Calculated properties

formula; symmetry; case; theory; remark; top zone-centre optical mode [cm-1]
Al2As3In4P3; No. 8; -; PET-OMat-S (machine-learned potential); without LO-TO splitting; 371
In2SeS; P-6m2; +3% biaxial strain in the (0001) plane; PET-MAD-S 1.6+D3(BJ) (machine-learned potential); without LO-TO splitting; 262